Crystal & Symmetry & Method & Direction-averaged hole mass m$_{h}$ (harmonic mean) [m0] \\
\hline
Cd4 S2 Se3 Zn1 & Imm2 & PBEsol & 0.205 \\